v2-sregTM gives Gd₃RbNa₂S₆ (C2/m) a largest atomic spin magnetic moment of 6.794 μB.
WC predicts that Ru2AuAl3 (P4/mmm) has a calculated Eg of 0.00 eV.
PET-OMAD-S (machine-learned potential) predicts that W₆PbGe₂P₃ (Cmm2) has a volume of 15.7 Å³/atom.
PBEsol gives Cd₄SSe₃ (Cm) (remark: without LO-TO splitting) a maximum zone-center phonon frequency (no LO-TO splitting) of 259 1/cm.
PBEsol gives Ca₄GeS₅ (I4) a lowest zone-center optical phonon frequency (negative if imaginary) of 80.30 1/cm, a mean clamped-ion dielectric constant of 6.600, a mean κ_lat (T = 300 K) of 3.796 W/mK, a κL perpendicular to c at room temperature of 3.797 W/mK, a direction-averaged lattice contribution to the thermal conductivity at room temperature with every element isotopically pure of 3.829 W/mK and a static refractive index n(0) averaged over directions of 2.569.
OFR2 gives AgLaZnIn₂ (I-4m2) a volume of 23.3 Å³/atom.
v2-sregTM predicts that Ag5Al (P4/mmm) has a calculated Eg of 0.00 eV.
r2SCAN predicts that Cs₅HBrF₃ (Cm) has a mean separation ⟨d⟩ between fluorine and its 6 closest neighbors of 3.093 Å and a mean separation ⟨d⟩ between bromine and its 6 closest neighbors of 3.523 Å.
PBEsol predicts that LaPdGa₂Si (I4mm) has a bulk modulus B of 99 GPa.
LAK predicts that InAlN2 (P3m1) has a reciprocal of the direction-averaged inverse hole effective mass of 0.544 mₑ.
PBEsol predicts that SrPb₂Bi (P4/mmm) has an a-axis length of 4.894 Å, a unit-cell parameter c of 5.107 Å, a theoretical density of 9.655 g/cc, an average nearest-neighbor distance of 3.460 Å, a min. Sr–1NN distance of 3.460 Å and a longest Sr–neighbour distance in the first coordination sphere of 3.536 Å.
PET-OMat-S (machine-learned potential) gives Cd₃Zn₂Se₂Te₃ (Imm2) (biaxially strained by +2% in the (010) plane) (remark: without LO-TO splitting) a maximum zone-center phonon frequency (no LO-TO splitting) of 184 1/cm.
SevenNet-l3i5 (machine-learned potential) predicts that Hf₃Co₂Cu (P4/mmm) has an enthalpy of formation of -0.33 eV atom⁻¹.
r2SCAN predicts that NbIr3 (Pm-3m) (+1% uniaxial strain along [111]) has an average DOS within approximately ±0.2 eV of the Fermi level of 0.349 states/eV per atom, an average vF of 6.519 10⁵ m/s, an E(ε) − E(0) of 2.855 meV/atom and a stress along the uniaxial loading direction (positive for tension) of 6.123 GPa.
rSCAN predicts that RhPdZnAl (P4mm) has a calculated Eg of 0.00 eV.
PBEsol predicts that Y₂Ir₂Cu (Immm) (uniaxial strain ∥ [010]: -4.5%, transverse dimensions constant) (remark: without LO-TO splitting) has a maximum zone-center phonon frequency (no LO-TO splitting) of 253 1/cm.